First-principles data

With r²SCAN, we obtain for cubic LiRh in Pm-3m a formation energy of 0.1 eV/atom. Calculations on orthorhombic YBeB<sub>4</sub> in Pbam with r²SCAN yield a formation energy of -0.5 eV/atom. Calculations on orthorhombic SrCaInN in Cmcm with r²SCAN yield a formation energy of -0.8 eV/atom. Calculations on orthorhombic Na<sub>2</sub>Ti<sub>2</sub>TeO<sub>8</sub> in Pnnm with r2SCAN+rVV10 yield a formation energy of -2.4 eV/atom.